Simulation summary

otherwise H-covered Si(001) with a (2×1) reconstruction, reaction Si2H5* + H* → SiH2* + SiH4(g) (elimination from an adsorbed fragment; the group's SiH3 leaves with the other site's H) at neighbouring atoms of two dimers in one row (Si-Si2H5 and Si-H), 2.36 nm² supercell by transition-state theory on r2SCAN+rVV10 (remark: not checked against measurements) -> log10 of the rate constant of crossing the barrier in s⁻¹ (400 °C) -4.8, log10 of the rate constant of crossing the barrier in s⁻¹ (600 °C) -0.5, log10 of the rate constant of crossing the barrier in s⁻¹ (800 °C) 2.2, log10 of the rate constant of crossing the barrier in s⁻¹ (1000 °C) 4.1